Computed values

crystal, space group, system, functional, remark, result
amorphous Al2O3 on amorphous InGa3Zn2O8, -, Ga atom (bonded to 4 O at 1.79 to 2.09 Å and 1 Cl at 2.52 Å; bonded to the added Cl; 0.5 Å into the amorphous InGa3Zn2O8 from the interface) at an O vacancy with added Cl (charge +1; 0.8 Å into the amorphous InGa3Zn2O8 from the interface) in a stack, hybrid DFT (HSE06), one small model of the interface, net charge on Ga from ground-state IAO population analysis 1.03 e
"hydroxylated monoclinic HfO2 (001) slab, 7.6 bridging OH per nm², 0.9 OH per nm² replaced by Cl", -, A = 1.05 nm² per surface cell, r²SCAN+rVV10, -, "mean net atomic charge (Bader) before modification, surface Hf that gains 1 added Cl neighbors 2.71 e; mean atoms-in-molecules (AIM) Bader charge after the modification for surface Hf having 1 added Cl in its coordination shell 2.67 e; pre-modification average Hf–O back-bond distance (bonds that remain unbroken) at surface Hf sites that bind 1 added Cl 2.123 Å; mean Hf–O back-bond length after modification, intact back bonds of surface Hf bonded to 1 added Cl 2.111 Å"
low-density a-InGaZnO4 (ρ = 5.24 g/cm³), -, "O atom (neighbours Zn at 1.85 Å (which has 3 O), Ga at 1.90 Å (5 O), Ga at 1.95 Å (4 O); 3.53 Å from the defect) at an O vacancy (charge 0; the missing O was bonded to 1 In, 1 Ga and 1 Zn; nearest metals Ga at 1.5 Å, In at 1.9 Å, Zn at 3.0 Å, Zn at 3.4 Å and Zn at 3.7 Å), spectral broadening 1 eV, measured ZnO peak used as the energy calibration standard", r²SCAN with half a core hole, not checked against measurements; a learned potential made the glass, cross section at the 1st of 4 maxima in the O K-edge NEXAFS spectrum 1.13 Mb; oxygen K-edge photoabsorption cross section at peak 2 of 4 0.95 Mb; O K-edge XANES peak cross-section (peak 3 of 4) 0.54 Mb; cross section at the 4th of 4 maxima in the O K-edge XANES 0.45 Mb
Nb2PdS6, No. 12, "structure optimized with r2SCAN, axes chosen so that a > c > b", r²SCAN + Boltzmann transport with a constant mean free path, "this method missed its lab check; without dispersion, so weakly bound layers or chains may lie too far apart; it has a gap, or nearly one, in some functional, so may be no metal; the mean Hall coefficient's sign depends on the scattering that is assumed; so anisotropic that a polycrystal's value can lie far from the mean; numerically unsure, as it hardly conducts in one direction", "ordinary ⟨RH⟩ (295 K, B → 0, orientation average) -24.2 ×10⁻¹⁰ m³/C"